Q: What does OFR2 give for TaNiGe (space group Pnma)?
A: The net spin moment is 0.0 μB/atom.

Task: estimate the DFT-r2SCAN result for Ba3 Mg1 O8 Si2 (space group P-3m1).
Answer: net spin moment 0.0 μB/atom

Task: estimate the DFT-PBEsol result for In7 N15 Zr10 (space group P-3m1).
Answer: net spin moment 0.0 μB/atom

Q: What does DFT-r2SCAN give for Ba4 Ni1 O5 (space group I4/m)?
A: The net spin moment is 0.0 μB/atom.

Q: What does r²SCAN+rVV10 give for K3 O4 Sb1 (space group P-1)?
A: The net spin moment is 0.0 μB/atom.

Task: estimate the r²SCAN+rVV10 result for Cs2 S1 Se2 Sn1 (space group C2/m).
Answer: net spin moment 0.0 μB/atom

Task: estimate the DFT-r2SCAN result for Ac9 Ba1 Ge2 S8 (space group P4/nmm).
Answer: net spin moment 0.0 μB/atom

Task: estimate the HSE06+D3 result for Cs6 Sb2 Se7 (space group P21).
Answer: net spin moment 0.0 μB/atom

Task: estimate the DFT-r2SCAN result for Cu2 O16 Zr7 (space group Fddd).
Answer: net spin moment 0.0 μB/atom

Q: What does r²SCAN+rVV10 give for In7 Ni9 Rb2 (space group P-3m1) (remark: the magnetic order is undecided)?
A: The net spin moment is 0.1 μB/atom.

Q: What does DFT-r2SCAN give for PaCo4Sn (space group R3m)?
A: The net spin moment is 0.8 μB/atom.

Q: What does DFT-r2SCAN give for GaAlSb2 (space group I-42d)?
A: The net spin moment is 0.0 μB/atom.